| crystal | symmetry | functional | calculated band gap [eV] |
|---|---|---|---|
| TaCuGe | Pnma, No. 62 | PBEsol | 0.00 |